compound & space group & theory & remark & CBM effective mass [m0] \\
\hline
KNaLiAsS4 & I-4 & r²SCAN & - & 0.84 \\
tetragonal tin silicide SnSi$_5$ & #119 & MS2 & - & 0.29 \\
LiAgZnSiSe4 & I-4 & PBEsol & - & 0.17 \\
monoclinic magnesium niobium oxide MgNb$_2$O$_6$ & #12 & HLE16 & doubtful & 1.85 \\
monoclinic Ca$_5$SeS$_3$Te & #8 & PBEsol & doubtful & 0.39 \\
Li2ScGaSe4 & I-4 & r2SCAN+D3(BJ)-ATM & - & 0.73 \\
hexagonal rubidium yttrium thallium sulfide RbY$_2$TlS$_4$ & #187 & PBEsol & - & 0.77 \\
orthorhombic scandium molybdenum nitride ScMoN$_3$ & #63 & mBEEF & - & 0.72 \\
monoclinic KRbSrCd$_2$S$_4$ & #8 & PBEsol & - & 0.27 \\
monoclinic Mg$_2$Zn$_4$SSe$_2$Te$_3$ & #6 & r2SCAN-L & - & 0.17 \\
tetragonal tin lead titanium oxide SnPbTi$_2$O$_6$ & #107 & LDA & doubtful: it relaxed to a cell whose proportions differ from the given one's by over 8% & 0.81 \\
trigonal Rb$_3$ClBr$_2$ & #164 & rSCAN & - & 0.40 \\
cubic rubidium cadmium iridium hydride RbCdIrH$_6$ & #216 & PBEsol & - & 0.89 \\
KLi2P & Fm-3m & PBEsol & doubtful & 0.57 \\
Cs3KAu4 & Pm-3m & r²SCAN & - & 0.38 \\
triclinic ordered MgSb$_{1.25}$As$_{0.75}$ & #1 & PBEsol & - & 0.46 \\